Computed values

1. α-cristobalite SiO₂(101) surface with 4.9 OCH₃ groups per nm², butanethiol adsorbed, 1.63 nm² surface unit cell, gas-phase pressure of 10 Pa: transition-state theory on r2SCAN+rVV10 (remark: not checked against measurements) log10 of the equilibrium fractional coverage by the intact molecule, ignoring reactions (250 °C) -8.9